Formula & System & Theory & Atomic spin population (Voronoi partitioning) [electrons] \\
\hline
hexagonal La$_2$O$_3$ & vanadium-for-lanthanum substitution, charge +1, spin 1/2, about Cs symmetry, nucleus: La with 7 O at 2.36 to 2.64 Å, 4.0 Å from the atom with the most spin, mean of 2 alike & PBEsol on HSE06 geometries & 0.001 \\